Computed values

Bi$_4$FeAl$_7$O$_{18}$ (P2) by r²SCAN+U => energy above the convex hull 7 meV atom⁻¹, ρ 6.22 g/cc, heat of formation with spin-orbit effects included -2.540 eV per atom
Zr$_2$P$_3$S (P4mm) by r²SCAN => S-site V$_{zz}$ -3.51 ×10²¹ V/m², electric field gradient asymmetry η at the sulfur nucleus 0.00, abs(C$_Q$) for S 5.90 MHz, highest S NQR frequency 2.95 MHz